First-principles data

ZnLa2O4 [#2], As atom occupying an O lattice site (site 4 of 4), 1 in 16 / r2SCAN meta-GGA / net magnetic moment of the simulation cell (spin only): 1 μ_B / maximum local spin moment: 0.374 μ_B